rev-vdW-DF2 gives the band of the antisymmetric Hf-O stretch of OH bonded to Hf (one mode per cell) at the reacting site before the step Hf-O-H* + Zr(NMe2)4 → Hf-O-Zr(NMe2)3* + HNMe2 (earlier: HfCl4 binds at O-H and loses Cl as HCl, then H2O replaces the grafted group's Cl with OH, releasing HCl (three times)) on (101) surface of α-cristobalite SiO2 with 4.9 Q³ silanols/nm² (in-plane cell area of 1.6 nm²) (remark: not checked against measurements; less sure, as it couples to atoms that were held) an I_IR per cell (E ⊥ surface) of 0.4 km/mol.